DFT results

zinc-blende MgSe (F-43m), neutral Mg vacancy, 32-atom cell; r²SCAN; net spin moment of the cell 2 μB; largest spin moment on one atom 0.248 μB
NbCo2 (Fd-3m), neutral Nb vacancy, 24-atom cell; PBEsol (remark: doubtful); net spin moment of the cell 0.005 μB; largest spin moment on one atom 0.000 μB; spin polarisation near the Fermi level -5.44 %
Ga3AlO6 (R3), Ge substituting for Ga (site 2 of 3), 16.7% Ge; r²SCAN; net spin moment of the cell 0.952 μB; largest spin moment on one atom 0.198 μB
Bi₄Sb₂Te₉, Ti replacing Sb (Ti_Sb) in a sheet, 1-in-4 replacement; HSE06; net spin moment of the cell 1 μB; largest spin moment on one atom 0.888 μB
indium aluminum gallium telluride In₂AlGaTe₄ (P3m1), Ge replacing Al (Ge_Al), 1-in-4 replacement; PBEsol0 (remark: doubtful); net spin moment of the cell 0.500 μB; largest spin moment on one atom 0.090 μB
hafnium zirconium oxide HfZr₃O₈ (Amm2), neutral Li interstitial (Liᵢ), 24-atom supercell; PBEsol; net spin moment of the cell 0.968 μB; largest spin moment on one atom 0.135 μB
zinc blende AgI, Co replacing Ag (Co_Ag), 1-in-16 replacement; PBE (remark: doubtful: the moment doesn't fit the electron count, so bands are partly filled on this k-mesh); net spin moment of the cell 2.25 μB; largest spin moment on one atom 1.955 μB
Ge4SSe3, I substituting for S in a sheet, 1 in 4; MS2 (remark: doubtful); net spin moment of the cell 0.494 μB; largest spin moment on one atom 0.072 μB
GeSi₃O₈ (Cmmm), B replacing Si (B_Si) (site 1 of 2), 1-in-12 replacement; PBEsol (remark: doubtful: the moment doesn't fit the electron count, so bands are partly filled on this k-mesh); net spin moment of the cell 0.864 μB; largest spin moment on one atom 0.144 μB
Cs2SiF6 (Fm-3m), Sb substituting for Si, 1 in 4; PBEsol; net spin moment of the cell 1 μB; largest spin moment on one atom 0.156 μB
zinc tin oxide Zn₂Sn₃O₈ (P6₃mc), neutral Zn vacancy (V_Zn) (4-fold site), 26-atom supercell; RPBE; net spin moment of the cell 2 μB; largest spin moment on one atom 0.447 μB
MoSeTe (P6̄m2), Bi replacing Mo (Bi_Mo) (next to 6 Se), 1-in-8 replacement; PBE (remark: doubtful); net spin moment of the cell 0.976 μB; largest spin moment on one atom 0.219 μB
SbSBr (Pnma), As replacing S (As_S), 1-in-8 replacement; PBE+D4 (remark: doubtful: the moment doesn't fit the electron count, so bands are partly filled on this k-mesh); net spin moment of the cell 0.856 μB; largest spin moment on one atom 0.301 μB
monoclinic InGaO3 (C2/m), Zn substituting for Ga, 12.5% Zn; r2SCAN+rVV10; net spin moment of the cell 1 μB; largest spin moment on one atom 0.204 μB
willemite-II Si3N4 (I-43d), neutral N interstitial, 28-atom cell; PBEsol; net spin moment of the cell 1 μB; largest spin moment on one atom 0.322 μB
MoWS₂Se₂, Bi replacing Se (Bi_Se) (next to 1 Mo and 2 W) in a sheet, 1-in-12 replacement; PBE; net spin moment of the cell 1 μB; largest spin moment on one atom 0.123 μB
AlBN₂ (P3m1), neutral H interstitial (Hᵢ), -1% biaxial strain in the (0001) plane, 36-atom supercell; PBE; net spin moment of the cell 1 μB; largest spin moment on one atom 0.281 μB
MoW₃S₂Se₆ (Pm), As replacing Se (As_Se) (site 5 of 6), 1-in-12 replacement; PBE+D3(BJ) (remark: doubtful: the moment doesn't fit the electron count, so bands are partly filled on this k-mesh); net spin moment of the cell 0.645 μB; largest spin moment on one atom 0.076 μB
chromium fluoride CrF₃ (R3̄c), neutral F vacancy (V_F), 32-atom supercell; LDA; net spin moment of the cell 25 μB; largest spin moment on one atom 3.445 μB
MoWSTe₃ (P3m1), Ta replacing Mo (Ta_Mo), 1-in-4 replacement; LDA (remark: doubtful); net spin moment of the cell 0.110 μB; largest spin moment on one atom 0.015 μB
Ga2Al2NP3 (C2), Si substituting for N, 1 in 4; PBE+D3(BJ) (remark: doubtful); net spin moment of the cell 0.106 μB; largest spin moment on one atom 0.035 μB
alpha-BeCl₂ (Ibam), neutral Be vacancy (V_Be), 30-atom supercell; LDA; net spin moment of the cell 2 μB; largest spin moment on one atom 0.224 μB
rubidium lanthanum sulfide RbLaS₂ (R3̄m), P replacing S (P_S), 1-in-14 replacement; r²SCAN; net spin moment of the cell 1 μB
cesium lanthanum sulfide CsLaS₂ (R3̄m), Sb replacing S (Sb_S), 1-in-14 replacement; PBE; net spin moment of the cell 0.998 μB; largest spin moment on one atom 0.264 μB
aluminum indium nitride Al₃InN₄ (Pm3̄m), C replacing N (C_N) (next to 6 Al), dopant: C, 12.5%; r2SCAN+D3(BJ) (remark: doubtful: the moment doesn't fit the electron count, so bands are partly filled on this k-mesh); net spin moment of the cell 0.763 μB; largest spin moment on one atom 0.146 μB
Ge₃Si₅ (Amm2), neutral Ge vacancy (V_Ge) (site 1 of 2), +4.5% biaxial strain in the (001) plane, 32-atom supercell; PBEsol (remark: doubtful); net spin moment of the cell 0.204 μB; largest spin moment on one atom 0.021 μB
zinc indium aluminum oxide ZnInAlO₄ (Imma), Cd replacing In (Cd_In), 1-in-4 replacement; PBEsol; net spin moment of the cell 1 μB; largest spin moment on one atom 0.133 μB
SrLa2S2Se2 (Cc), P substituting for S (site 1 of 2), 25% P; PBE+D3(BJ) (remark: doubtful); net spin moment of the cell 0.500 μB; largest spin moment on one atom 0.262 μB
Fe-Co compound Fe₇Co (Im3̄m), neutral Fe on the Co site (Fe_Co), 32-atom supercell; PBE (remark: doubtful); net spin moment of the cell 74.31 μB
vanadium selenide VSe₂ (P3̄m1), Sb replacing Se (Sb_Se), doped at 1 in 16, biaxially strained by +1.5% in the (0001) plane; HSE06 (remark: doubtful); net spin moment of the cell 0.444 μB
magnesium zinc oxide Mg₃Zn₄O₇ (R3m), neutral Zn vacancy (V_Zn) (site 2 of 4), 42-atom supercell; PBE; net spin moment of the cell 1.993 μB; largest spin moment on one atom 0.338 μB
thallium vanadium oxide TlVO₃ (Pbcm), N replacing O (N_O) (site 3 of 3), 1-in-24 replacement; LDA; net spin moment of the cell 1 μB; largest spin moment on one atom 0.491 μB